Computed values

Al2MgSiZn (I4mm) (+1% uniaxial strain parallel to [110]) was studied in r²SCAN, where its strain averaged over the two transverse directions equals -0.330 %.
AgSbSn (P3m1) (biaxial ε∥ = +1%, (0001) plane) was studied in HSE06, where its calculated electronic band gap equals 0.00 eV.